r2SCAN + dilute-defect thermodynamics gives CuAl [C2/m] (0.2 at.% excess Cu, cell with β = 125°) (remark: this method missed its lab check on diffusion in compounds) an Ea^eff (V_Al, a axis, 300 °C), formation + migration of 1.76 eV, an Ea^eff (V_Cu, a axis, 300 °C), formation + migration of 2.09 eV, an Ea,eff(Al_i, ∥a, 300 °C), formation plus migration of 2.39 eV and an Ea,eff(Cu_i, ∥a, 300 °C), formation plus migration of 1.89 eV.